Task: estimate the r2SCAN+rVV10 result for SrF2(111) covered by Ca(111).
Answer: interface spacing 2.29 Å

Task: estimate the r2SCAN+rVV10 result for In(101) on MgWO4(010) (wolframite structure) (remark: this method failed a lab check: a work of adhesion's change between two substrates).
Answer: ideal work of separation (W_sep) 0.400 J m-2, interfacial work of adhesion (bounded above by 2γ of the metal) 0.402 J m-2 and Young's contact angle 103 degrees

Q: What does r2SCAN+rVV10 give for a P6_3/mmc Ta2GaC(0001)/P6_3/mmc V2AlC(0001) stack?
A: The separation work is 5.79 J m-2, the shortest interatomic distance across the interface is 2.56 Å and the contact potential difference (CPD) is 0.293 eV.

Q: What does r2SCAN+rVV10 with HSE06 band edges give for a C2/c BiVO4(010)/P4_12_12 SiO2(001) stack?
A: The valence-band edge of BiVO4 above that of SiO2 is 1.28 eV and the conduction-band edge of BiVO4 above that of SiO2 is -3.14 eV.

Q: What does r2SCAN+rVV10 give for a Cmcm HfSi2(010)/Fm-3m TiN(100) stack, fit 2?
A: The separation work is 2.15 J m-2, the shortest interatomic distance across the interface is 1.88 Å and the contact potential difference (CPD) is 0.866 eV.

Task: estimate the HSE06 result for tetragonal ordered CdSe0.2S0.8 (No. 82) (carriers: holes).
Answer: m_h* in the lightest direction (HSE06) 0.92 m_0, HSE06 hole effective mass along the heaviest direction 0.94 m_0, assured hole DOS mass m_dh calculated with the HSE06 hybrid functional 1.25 m_0, hole Fermi surface complexity factor (HSE06) 1.6, assured N_v*K* for holes (HSE06) 1.6 and smallest HSE06 direct gap between the top two valence bands near the band edge 0.01 eV

Task: estimate the r2SCAN+rVV10 with HSE06 band edges result for I4/mmm WSi2(110)/R-3 ZnTiO3(0001) (remark: this method failed a lab check: a barrier's change between two metals on one substrate).
Answer: barrier height Φ_Bn 1.49 eV and barrier height Φ_Bp 3.27 eV

Q: What does r2SCAN+rVV10 with HSE06 band edges give for a P4_2/mnm GeO2(101)/I-42d ZnCN2(100) stack?
A: The valence-band edge of GeO2 above that of ZnCN2 is -0.150 eV and the conduction-band edge of GeO2 above that of ZnCN2 is -1.32 eV.